Simulation summary

- rhombohedral Ga$_4$Al$_2$PSb$_5$ [R3]: SevenNet-0 (machine-learned potential) volume 28.6 Å³/atom
- tetragonal NpTe$_2$ [P4/nmm]: MACE-MPA-0 (machine-learned potential) volume 29.0 Å³/atom